{"compound": "CdCuAsBr", "system": "2D slab", "method": "DFT (PBEsol)", "density of states within about 0.2 eV of the Fermi level [states/eV per atom]": 0.243}